crystal	symmetry	system	functional	result
cubic Pd$_{16}$Se$_7$	No. 217	substitutional Mn on the Pd site (MnPd) (6-fold site), 1 in 32	r²SCAN	density of states N(E) averaged over approximately E$_F$ ± 0.4 eV 0.522 states/eV per atom; degree of spin polarisation around E$_F$ 1.36 %; net spin magnetisation per cell 4.845 μ_B; maximum local spin moment 4.363 μ_B
YHfIr2	P4/mmm	-	r²SCAN	density of states N(E) averaged over approximately E$_F$ ± 0.4 eV 0.594 states/eV per atom